HISS predicts that an O vacancy plus added NH near the interface between amorphous HfO₂ and the amorphous In₂O₃ beneath it (6.5 Å from interface 1 on the amorphous In₂O₃ side) (remark: one site in one model; a metastable level in HSE06; the glass itself may hold the carrier; the passivant doesn't stay bonded at the defect; the same calculation in HSE06 missed its lab check) has a +2/+1 trap level above the valence band edge of amorphous In₂O₃ of 2.12 eV.